| Formula | Symmetry | System | Theory | Remark | Result |
|---|---|---|---|---|---|
| germanium (Ge) | Fd-3m | Co_i at the Lomer dislocation, Burgers vector 1/2⟨110⟩, line along ⟨110⟩, glide plane (001), core structure: 5/7 ring, one defect per 16.1 Å of line | HSE06 on r2SCAN geometries | not checked against measurements; an electronic state is unsure; the crystal between the cell's cores is strongly sheared | most stable charge state at the dislocation core with the Fermi level 12% of the way up the gap 1 e; thermodynamically stable defect charge state in bulk, E_F at 12% of the band gap above the VBM 1 e |
| Li_i in amorphous GeO2 | - | ε_F = E_g/2, referenced to the VBM | DD-PBE0 on r2SCAN geometries | not checked against measurements; a learned potential made the glass | equilibrium charge state 1 e |
| silicon carbide (SiC) | P63mc | nitrogen on the carbon sublattice at the C core of a basal 90° Shockley partial, 4H polytype, Burgers vector 1/3⟨1-100⟩, line along ⟨11-20⟩, glide plane (0001), core structure: glide set, with the double-period reconstruction, one defect per 12.3 Å of line | HSE06 on r2SCAN geometries | not checked against measurements | most stable charge state at the dislocation core with the Fermi level at mid-gap 1 e; stable q (bulk site, E_F − E_V = E_g/2) 1 e; +1/-1 charge-state transition energy at the dislocation core, referenced to the bulk valence band edge 1.87 eV |
| Na_i in amorphous ZrO2 | - | ε_F = E_g/2, referenced to the VBM | PBEsol on r2SCAN geometries | not checked against measurements; a learned potential made the glass | equilibrium charge state 1 e |
| interstitial Ba atom in organosilicate glass (SiCOH) with CH3:Si = 1:1 | - | ε_F = E_g/2, referenced to the VBM | DD-PBE0 on r2SCAN geometries | not checked against measurements; the glass is a bond-switching model | equilibrium charge state 2 e |
| Ir_i in amorphous SiO2 | - | ε_F = E_g/2, referenced to the VBM | HSE06 on r2SCAN geometries | not checked against measurements; a learned potential made the glass | equilibrium charge state 0.00 e |
| an extra Li atom in amorphous Nb2O5 | - | Fermi level at mid-gap | PBEsol on r2SCAN geometries | not checked against measurements; a learned potential made the glass | equilibrium charge state 1 e |
| Sr_i in amorphous Al2O3 | - | ε_F = E_g/2, referenced to the VBM | DFT (r2SCAN) | not checked against measurements; a learned potential made the glass | equilibrium charge state 2 e |